{"formula": "clean TiN(100)", "case": "tetrakis(dimethylamido)hafnium adsorbed on a full inhibitor layer of trimethoxy(propyl)silane (bound by Si(nPr)(OMe)3 → SiC5H13O2* + CH3O*; 1.7 per nm²), 1.78 nm² cell", "xc": "transition-state theory on optB88-vdW//r²SCAN+rVV10", "remark": "not checked against measurements; its electronic state is in doubt; with estimated vibrations", "log10 of the molecular desorption rate constant in s⁻¹ at 150 °C": 10.0, "log10 of the molecular desorption rate constant in s⁻¹ at 250 °C": 11.8, "log10 of the molecular desorption rate constant in s⁻¹ at 350 °C": 12.9}
{"formula": "clean Cu(111)", "case": "(cyclopentadienyl)tris(dimethylamido)hafnium adsorbed on a full inhibitor layer of butylamine (bound by BuNH2 → C4H10N* + ½ H2; 6.1 per nm²), 1.48 nm² cell", "xc": "transition-state theory on optB88-vdW//r²SCAN+rVV10", "remark": "not checked against measurements; with estimated vibrations", "log10 of the molecular desorption rate constant in s⁻¹ at 150 °C": 12.5}